Computed values

| formula | system | method | remark | result |
|---|---|---|---|---|
| the aqueous cleavage of the Si-N bond of SiH(OH)2-NHSiH3 (a cluster model of silicon nitride) by HF2⁻ with NH4⁺ | 3 further explicit waters, etchant at 1 mol/L, its parts already together, associative path | ωB97M-V/C-PCM//B3LYP-D4 | this method missed its lab check; the change with temperature is unreliable; ωB97M-V's Si-N barriers are far below those from measured etch rates | log10 of the Eyring rate constant per bond (s⁻¹) at 80 °C and 1 M preassociated etchant 2.6 |
| oxidation of the Si–Si bond in the silicon cluster model Si(SiH3)(OH)2-SiH3 by HO2⁻ in aqueous solution | microsolvated by 2 additional H2O, c(etchant) = 1 mol/L, oxidation in multiple steps | LC-ωPBE-D3(BJ)/SMD//B3LYP-D4 | this method missed its lab check; the change with temperature is unreliable | lg(k/s⁻¹) per bond from Eyring theory at 80 °C and c(etchant) = 1 mol/L 5.8 |
| Si-O hydrolysis of SiF3-OZr(OH)3 (Zr silicate cluster) aided by H3PO4(aq) | associative attack at 1 molar etchant, with 3 more water molecules included explicitly | LC-ωPBE-D3(BJ)/SMD//B3LYP-D4 | this method missed its lab check; the change with temperature is unreliable; the metal has fewer neighbors than in many solids, so may react far more easily than its film; the metal may hold too few waters; forms with a further bridge, which can be much lower, were left out | lg(k/s⁻¹) per bond from Eyring theory at 80 °C and c(etchant) = 1 mol/L 5.5; lg(k/s⁻¹) per bond from Eyring theory at 160 °C and c(etchant) = 1 mol/L 6.9 |
| aqueous cleavage of the Si-O bond of SiF-O at a corner of the cube Si8O12, whose other corners bear H (a cluster model of SiO2) by acid hydrolysis with H3O⁺ | associative attack at 1 molar etchant, with 3 more water molecules included explicitly | ωB97M-V/C-PCM//B3LYP-D4 | this method missed its lab check; the change with temperature is unreliable; probably too high, as the hydronium must stay beside the bond | lg(k/s⁻¹) per bond from Eyring theory at 80 °C and c(etchant) = 1 mol/L -5.2; lg(k/s⁻¹) per bond from Eyring theory at 160 °C and c(etchant) = 1 mol/L -3.8 |